Simulation summary

Formula	Space group	System	Method	Remark	Surface formation energy [J m⁻²]	experimental value
CoFe4 (10-11)	R-3m	4.2-Å-thick slab	DFT (PBEsol)	doubtful	3.5	-
Ag3In (11-20)	P-6m2	7.7-Å-thick slab	revPBE	-	0.6	-
GaAlSb2	R3m	(11-20) surface, 4.3 Å film	DFT (PBEsol)	-	0.5	-
Si2CGe	P3m1	(11-20) surface, 3.4 Å film	DFT (PBEsol)	-	0.5	-
AsPSiZn (11-20)	R3m	5.8-Å-thick slab	SevenNet-l3i5 (machine-learned potential)	-	0.3	-
HInO2	Pmn21	(110) surface, 13.6 Å film	DFT (r2SCAN)	-	1.1	-
Mo4W3 (001)	C2/m	10.5-Å-thick slab	DFT (PBE)	-	3.2	-
B2CoW2 (100)	Immm	9.5-Å-thick slab	RPBE	doubtful: it includes the strain energy of another functional's geometry	3.8	-
SeTe (100)	C2	16.7-Å-thick slab	DFT (PBEsol)	-	0.5	-
rock salt tantalum carbide (110)	Fm-3m	6.3-Å-thick slab	DFT-LDA	doubtful: it includes the strain energy of another functional's geometry	4.0	TaC (phase not stated): mean surface energy = 1.29 J/m² (1373 K)
NaInO2 (sodium indate)	R-3m	(10-10) surface, 5.7-Å-thick slab	DFT (PBE)	-	1.4	-
LaCo2Ge2	I4/mmm	(100) surface, 6.0 Å film	DFT-LDA	doubtful: it includes the strain energy of another functional's geometry	1.8	-
Tl (thallium)	P63/mmc	(0001) surface, 5.6-Å-thick slab	DFT (PBEsol)	doubtful: it includes the strain energy of another functional's geometry	0.5	Tl (phase not stated): mean surface energy = 0.562 J/m² (545 K, in vacuum or argon)
hexagonal zinc telluride (11-20)	P63mc	8.6-Å-thick slab	AM05	doubtful: it includes the strain energy of another functional's geometry	0.2	ZnTe (F-43m): surface energy = 0.56 J/m² ((110) face, fracture energy, fracture experiments)
Al2CuNi (110)	P4/mmm	6.1-Å-thick slab	DFT (PBEsol)	-	1.5	-
AgAl	P-6m2	(11-20) surface, 5.8 Å film	DFT (PBEsol)	-	1.0	-